[r2SCAN] rhenium at the Σ9 (114)[1-10] symmetric tilt grain boundary in bcc molybdenum, 1 solute atom per 0.84 nm² (remark: only its sign was checked against measurements): Rice-Wang change in work of separation per solute atom, solute at its most stable site on either fracture surface (negative if embrittling) = 0.44 eV, ΔW_sep (solute at its lowest-energy fracture-surface site) = 0.08 J/m^2
[PBEsol] Cl at the Σ7 (111) twist grain boundary in fcc Cu, one solute atom per 1.16 nm² (remark: only its sign in r2SCAN was checked against measurements): Rice-Wang embrittlement energy per solute atom, signed negative for embrittlers and positive for cohesion enhancers, solute not redistributed after cleavage = -2.25 eV